Computed values

Calculations on MgCdZn2O4 (Cm) (-1.5% uniaxial strain along [010]) with GGA-PBEsol yield a lattice parameter along the a axis of 12.20 angstrom, a b-axis length of 3.276 angstrom, a length of lattice vector c of 5.823 angstrom, a volumetric mass density of 5.366 g/cm^3, a mean nearest-neighbour (NN) spacing of 1.991 angstrom and a shortest Zn–neighbor distance in the first coordination shell of 1.950 angstrom.
With GGA-PBEsol, we obtain for a 2D sheet of PdTa2S5Se an average DOS within approximately ±0.2 eV of the Fermi level of 0.145 states/eV per atom.